When sodium copper tantalum selenide (Na$_2$CuTaSe$_4$) in Fddd is calculated with DD-RSH-CAM with spin-orbit coupling, the calculated bandgap difference (lowest direct − fundamental, DD-RSH-CAM) is 0.00 eV.